Simulation summary

Calculations on one triplet O2 molecule in amorphous Y2Si2O7 (at one cell's lowest site, centred 2.36 Å from the nearest atom of the undisturbed glass, closest contact O to Y 2.55 Å) with r²SCAN+rVV10 (remark: not checked against measurements; a learned potential made the glass; the search can miss sites where the gas takes an electron or reacts) yield an E_sol (vs. free gas, < 0 if bound) of 0.13 eV and a zero-point energy correction to the solution energy of 0.05 eV.